Calculated properties

Task: estimate the PBEsol result for ordered Sn0.25Ge0.75O2 (P2, #3) (-2% uniaxial strain parallel to [001]).
Answer: energy relative to the unstrained cell 3.981 meV/atom and uniaxial stress, positive in tension -6.150 GPa

Task: estimate the MACE-MPA-0 (machine-learned potential) result for SnSi2O6 (C2, #5) ((010) biaxial strain, ε = -1.2%).
Answer: volume 15 Å³ per atom